{"compound": "wz-GaN:Mg,Zr with 12.5% Mg and 12.5% Zr as percentages of all cation sites", "system": "no applied stress, one SQS realization with cell contents Ga36Mg6Zr6N48", "method": "r2SCAN+rVV10", "effective coordination number (ECN) of N": 3.9, "average length of bonds to N [Å]": 1.976}
{"compound": "O-doped wurtzite Ga0.75Sc0.25N with O on 6.25% of anion sites and charge-compensating vacancies on 2.08% of cation sites", "system": "single-domain, fully relaxed Ga35Sc12N45O3 supercell, one special quasi-random structure", "method": "HSE06", "remark": "not checked against measurements", "C11 [GPa]": 291, "C12 [GPa]": 131, "C13 [GPa]": 114, "C33 [GPa]": 255, "C44 [GPa]": 80}
{"compound": "amorphous In-Ga-Zn oxide (In:Ga:Zn = 3:1:1)", "system": "Ga atom (neighbours O at 1.88, 1.96, 1.96 and 2.01 Å; H at 1.66 Å; nearest metal In at 2.95 Å; 1.66 Å from the defect) at an O vacancy holding one H (charge -1; as H on metal; the missing O was bonded to 3 In and 1 Ga; nearest metals Ga at 1.4 Å, In at 2.0 Å, In at 2.5 Å, In at 3.6 Å and Ga at 3.9 Å)", "method": "LAK ΔSCF on r2SCAN geometries", "remark": "not checked against measurements; a learned potential made the glass; metals trap two of the electrons, and in HSE06 such forms are almost never as stable as charge +1; without the cell's charged background, about 0.2 eV higher per unit of positive charge", "Ga 2p chemical shift in binding energy, referenced to the average of all Ga sites in the defect-free film [eV]": -0.19}
{"compound": "self-trapped hole center in the peroxide configuration (q = +2) in amorphous In-Ga-Zn oxide (1:1:2 cation ratio)", "system": "at most a few Å from an O site at E_VBM, starting coordination 1 × Ga (r = 1.82 Å) + 3 × Zn (r = 1.90, 2.03, 2.22 Å)", "method": "r²SCAN", "remark": "a learned potential made the glass; not checked against measurements, and a related check on crystals missed; a single hole may be bound too weakly; one site in one model; includes a lasting rearrangement of the glass; the holes would rather be in the valence band", "U_eff [eV]": 0.11}
{"compound": "Mg-doped antipolar orthorhombic Pbca HfO2 with 6.25% Mg on the cation sites and 3.12% charge-compensating O vacancies on the O sites", "system": "no applied stress, one SQS realization with cell contents Hf30Mg2O62", "method": "r2SCAN+rVV10", "cell volume normalised by the number of cation sites [Å3]": 32.81}
{"compound": "gas-phase dissociative electron attachment e⁻ + Al(vinyl)Cl2 → AlCl2⁻ + C2H3", "method": "ωB97M-V//ωB97X-D3(BJ)", "remark": "not checked against measurements", "thermochemical threshold at 0 K [eV]": 1.58}
{"compound": "methyl-terminated amorphous SiO2 with residual OH (2.8 Si-CH3 and 1.4 OH per nm²), a model of SiOCH", "system": "p-toluidine adsorbed, simulation cell cross-section 1.45 nm²", "method": "ωB97M-V//r2SCAN+rVV10", "remark": "not checked against measurements; one patch of a glass that a learned potential made; the slab may have a lower form", "molecular adsorption energy (negative if bound) [eV]": -1.10}
{"compound": "an isolated pair of neutral Cd and Re atoms", "system": "lowest electronic state found, relative to the separate atoms", "method": "scalar-relativistic MP2", "remark": "not checked against measurements", "pair potential V(r) at r = 0.4 Å [eV]": 8022.6, "pair potential V(r) at r = 1 Å [eV]": 270.9}
{"compound": "alpha-Al2O3", "space_group": "R-3c", "system": "Ir_Al defect, neutral defect, directionally averaged", "method": "PBEsol (partly with r2SCAN force constants) + T-matrix and Boltzmann transport", "remark": "the same calculation in r2SCAN missed its lab check", "threshold defect concentration (10% decrease in lattice thermal conductivity κ_lat, 300 K) [per cm³]": 1.4e+19, "threshold defect concentration (50% decrease in lattice thermal conductivity κ_lat, 300 K) [per cm³]": 2.5e+20}
{"compound": "bare Co(0001)", "system": "surface Co atom (bonded to 9 Co, and to Hf of the adsorbate; 0.2 Å below the adsorbate-free surface's top heavy atom) beside intact adsorbed HfCl4, coverage 1.19 per nm²", "method": "r2SCAN ΔSCF on r2SCAN+rVV10 geometries", "remark": "its lab check passed, but had no case like this; its calibration, in a metal, may not carry over; about the mean of a spin-split line", "E_B(Co 2p3/2) (E_F = 0, calibrated to one experimental line) [eV]": 778.50}
{"compound": "amorphous In-Ga mixed oxide with a molar In-to-Ga ratio of 1:1", "system": "O atom (bonded to 2 In and 1 Ga; 3.20 Å from the defect) (the lower in coupling of 2 such) at an O vacancy (charge 0; the missing O was bonded to 2 In and 1 Ga; nearest metals In at 1.6 Å, In at 1.8 Å, Ga at 2.2 Å, Ga at 3.6 Å and Ga at 3.7 Å)", "method": "LAK on r2SCAN geometries", "remark": "such values missed their lab check; a learned potential made the glass", "¹⁷O quadrupolar coupling constant C_Q [MHz]": 4.51}
{"compound": "self-trapped holes (a peroxide at charge +2) in amorphous In-Ga oxide (In:Ga = 1:2)", "system": "on atoms within a few Å of an O site at the top of the valence band, originally bonded to Ga at 1.95 Å, In at 2.14 Å, In at 2.23 Å", "method": "DD-PBE0", "remark": "a learned potential made the glass; not checked against measurements, and a related check on crystals missed; one site in one model", "(2+/0) defect level below the bottom of the conduction band [eV]": 1.94, "(2+/0) defect level above the top of the valence band [eV]": 1.99}